Within HSE06, a F–Zr defect pair (F_i–Zr_Hf) in monoclinic HfO2 (remark: the host may rearrange around Zr_Hf–F_i(0); Zr_Hf–F_i can rearrange into a lower defect; the host may rearrange around F_i(0); F_i can rearrange into a lower defect) is found to have an E_bind (positive = bound) for neutral defects of 0.05 eV.